Calculated properties

SrOs2O6(10-11) slab (P-31m, no. 162), 3.4 Å film; DFT-HSE06; computed Eg (direct) 0.538 eV
V2CdCl6 (C2/m, no. 12), two-dimensional (2D) nanosheet, 2 layers; DFT-HSE06 (remark: not the ground state); magnetic moment 0.7 μ_B/atom
BaTeI(010) slab (Immm, no. 71), 6.5 Å film; HSE12; computed bandgap energy 3.1 eV
KP(100) slab (P2_12_12_1, no. 19), 15.0 Å film; HISS (remark: doubtful: it includes the strain energy of another functional's geometry); specific surface energy 0.5 J m-2
Ba3LaSn2O9 (P-3m1, no. 164), substitutional aluminum impurity at the tin site, 1 in 4; DFT-r2SCAN; a 5.983 angstrom; c lattice constant 7.484 angstrom; avg. dopant–NN distance (6 neighbors) 1.937 angstrom; atomic volume change ΔΩ/Ω0 -2.631 %
Pd4MgAl3 (Im-3m); DFT-r2SCAN; volume per atom 14 A^3/atom
Fe3O4 (Amm2), Sc substituting for Fe (site 1 of 2), 1 in 18; DFT-r2SCAN; a 9.842 angstrom; unit-cell edge length b 2.800 angstrom; c lattice constant 9.835 angstrom; avg. dopant–NN distance (6 neighbors) 2.162 angstrom; atomic volume change ΔΩ/Ω0 0.723 %
Sr2CaPt4Ga3 (C222, no. 21), substitutional gold impurity at the platinum site (site 3 of 3), 1 in 12; BEEF-vdW; density of states N(E) averaged over approximately EF ± 0.4 eV 0.491 states/eV per atom
CsRb3Zn2Sn2 (Pm, no. 6), substitutional gallium impurity at the zinc site, 1 in 8; DFT-PBEsol (remark: doubtful: the moment doesn't fit the electron count, so bands are partly filled on this k-mesh); total spin moment per cell 0.750 μB; highest spin moment of any atom 0.082 μB
Zr4N3 (C2/m, no. 12), neutral interstitial hydrogen, 42-atom cell, Zr-rich; PET-OMAD-S (machine-learned potential); defect formation energy -0.6 eV
CeMnNi4 (F-43m), K substituting for Ce, 1 in 4; DFT-PBEsol; substitutional energy 4.6 eV
WAlO4 (C2/m, no. 12), substitutional phosphorus impurity at the oxygen site (site 1 of 3), 4.17% P; DFT-HSE06; computed E_gap (HOMO-LUMO) 1.553 eV; total spin moment per cell 1 μB; highest spin moment of any atom 0.370 μB